Formula, Space group, System, Method, Remark, "d_min(W–Se), q = +1 [angstrom]", "W displacement from the ideal lattice site, charge state +1 [angstrom]", "d_min(W–Se), q = 0 [angstrom]", "W displacement from the ideal lattice site, charge state 0 [angstrom]"
MgZn3Se4, P-43m, "W on Mg's site, an ordered alloy", r²SCAN, this charge state isn't settled, 2.49, 0.15, 2.54, 0.01